Simulation summary

compound & symmetry & functional & remark & enthalpy of mixing ΔH_mix from the Pm end members GeSi5 and SnSi5 [meV per atom] \\
\hline
SnGeSi10 & Pm, No. 6 & RPBE & doubtful: it includes the strain energy of another functional's geometry & 4.495 \\